Compound, Space group, System, Functional, Remark, Result
an extra Al atom in amorphous TaN, -, "relaxed from the largest voids, mean over sites", DFT (r2SCAN), "this method missed its lab check; a learned potential made the glass; some hops end in hardly any well; some hops don't start from their lowest state; an estimate, as the glass settled further at some sites; single hops understate the barrier to diffusion", "insertion energy at the transition state of the easiest hop, with respect to bulk Al 1.89 eV"
AlGaSb2, P-4m2, "Pb_Ga center, an ordered alloy", DD-RSH-CAM, a charge may not be stable; this method missed its lab check, lowest value of q among the stable charge states -1 e